* Mo<sub>3</sub>P<sub>2</sub> (molybdenum phosphide) (P4/mbm, #127): r²SCAN formation energy -0.26 eV/atom